We ran RPBE on ruthenium at the Σ5 (001) twist grain boundary in face-centered cubic rhodium (solute concentration at the boundary of 1 atom/0.72 nm²) (remark: the same calculation in r2SCAN missed its lab check) and found that its segregation energy from a substitutional site in bulk Rh (negative if bound) (most stable site) is -0.07 eV.